Calculated properties

Be3PON3 (Cmc21) by r2SCAN+rVV10 → volume per atom 7.6 Å^3/atom
triclinic Zn₁₈GaHf₅Zr₁₅N₄₀ (#1) by DFT-r2SCAN → density 6.91 g/cm³, energy of cohesion 5.40 eV atom⁻¹, total DOS at the Fermi energy 0.138 per eV per atom
MnFe5Al4 (Pmmm) by DFT-r2SCAN → ΔHf -0.17 eV atom⁻¹
tetragonal YFe₄Pt₂ (#136) by DFT-r2SCAN → density 10.40 g/cm³, energy above the convex hull of competing phases 106 meV/atom, energy of cohesion 5.30 eV atom⁻¹, total DOS at the Fermi energy 0.41 per eV per atom
tetragonal Cd₁₄GeTe₁₆ (#121), Ag interstitial defect (Agᵢ) by r2SCAN+rVV10 (remark: may include the filling of a band) → Ag binding energy (one added atom) -0.35 eV
orthorhombic perovskite scandium aluminate by PBE0 → computed energy gap 7.38 eV
rhombohedral W₃Te₄ (#148), (101̄1) slab by r2SCAN+rVV10 → workfunction 4.99 eV
tetragonal Li₃Al₃Sb₂Te₂Br₂ (#115) by DFT-HSE06 → computed energy gap 2.17 eV
monoclinic Li₇CuHf₄O₁₂ (#3) by DFT-r2SCAN → ΔHf -2.85 eV atom⁻¹
tetragonal CaPdO₂ (#123), (111) slab by r2SCAN+rVV10 (remark: perhaps lowered by a distortion) → surface energy 1.33 J/m²
orthorhombic BaZn₂O₃ (#36) by r2SCAN+rVV10 → compression modulus 103 GPa
hexagonal ordered Zr₀.₅Ti₀.₅N (#194), (101̄2) slab by DFT-r2SCAN → workfunction 3.79 eV